Computed values

At the WC level, a (11-20) slab of hexagonal GaVC2 in P63mc (6.6 Å thick film) (remark: doubtful: it includes the strain energy of another functional's geometry) shows an E_surf of 2.0 J/m^2.

As measured, TiO2 (rutile, P42/mnm) has a mean surface energy of 2.2 J/m² (anhydrous surface). According to PBE+U, a (100) slab of TiO2(B) in C2/m (11.6 Å thick film) (remark: doubtful: it includes the strain energy of another functional's geometry) has an E_surf of 1.3 J/m^2.

According to DFT-LDA, the (11-20) surface of SrCdF4 in R-3m (7.9 Å film) has an E_surf of 0.7 J/m^2.

At the GGA-PBEsol level, a (001) slab of rock-salt AgCl in Fm-3m (11.2 Å thick film) shows an E_surf of 0.2 J/m^2.

According to DFT-LDA, the (010) surface of lautite (CuAsS) in Pnma (3.8 Å film) (remark: doubtful: it includes the strain energy of another functional's geometry) has an E_surf of 0.6 J/m^2.

According to PET-MAD-S 1.6+D3(BJ) (machine-learned potential), a (100) slab of tetragonal Cd2ZnS3 in I-4m2 (4.1 Å thick film) has an E_surf of 0.5 J/m^2.

According to PW91, the (001) surface of WMo in Pmmm (4.4 Å film) (remark: doubtful: it includes the strain energy of another functional's geometry) has an E_surf of 2.8 J/m^2.

According to GGA-PBEsol, a (100) slab of tetragonal Cd2MgSe3 in I-4m2 (6.4 Å thick film) has an E_surf of 0.4 J/m^2.

Experimentally, SiO2 (phase not stated) has a mean surface energy of 0.2577 J/m² (powder, filler surface in air, sum of dispersion and polar components, gravimetric wetting measurement). At the SevenNet-0 (machine-learned potential) level, the (001) surface of α-cristobalite SiO2 in P41212 (8.9 Å film) shows an E_surf of 1.9 J/m^2.

According to MACE-MPA-0+D3(BJ) (machine-learned potential), a (10-10) slab of hexagonal InScO3 in P63/mmc (9.0 Å thick film) has an E_surf of 1.4 J/m^2.

In experiments on Al (fcc, Fm-3m), the mean surface energy is 1.14 J/m². According to GGA-PBEsol, the (110) surface of Al in Fm-3m (8.5 Å film) has an E_surf of 1.2 J/m^2.

According to GGA-PBE, the (010) surface of Al5P2As3 in Cm (4.0 Å film) (remark: doubtful: it includes the strain energy of another functional's geometry) has an E_surf of 0.6 J/m^2.

At the SevenNet-l3i5 (machine-learned potential) level, a (110) slab of orthorhombic In2NP in Pmc21 (6.6 Å thick film) shows an E_surf of 0.6 J/m^2.

According to revPBE+D3(BJ), the (110) surface of zinc-blende AlP in F-43m (15.6 Å film) (remark: doubtful: it includes the strain energy of another functional's geometry) has an E_surf of 1.3 J/m^2.

According to GGA-PBE, a (110) slab of tetragonal NaLaS2 in I41/amd (8.1 Å thick film) (remark: doubtful: it includes the strain energy of another functional's geometry) has an E_surf of 0.8 J/m^2.

According to PET-OMat-S (machine-learned potential), the (111) surface of MgZr3 in Pm-3m (10.2 Å film) has an E_surf of 1.4 J/m^2.